r2SCAN gives interstitial O in amorphous InGaZnO4 (charge 0, as a peroxide ion, with O bonded to Ga at 2.05 Å, and O bonded to In at 2.15 Å, In at 2.21 Å, In at 2.65 Å) (remark: a learned potential made the glass) a distance between the two bonded oxygen atoms of 1.498 Å, a highest harmonic frequency from a partial Hessian of the defect atoms only of 812 cm⁻¹ and an average partial charge of that oxygen from Bader analysis of -0.72 e.